UPtGe (Imm2); DFT (r2SCAN); DOS within ~0.2 eV of EF 0.860 states/eV per atom; spin polarisation in the vicinity of the Fermi level 39.23 %; largest local spin magnetic moment μ_spin 2.269 μB
La2Ru2CGe2 (C2/m), S substituting for C, 1 of 4 replaced; hybrid DFT (HSE06); DOS within ~0.4 eV of EF 0.382 states/eV per atom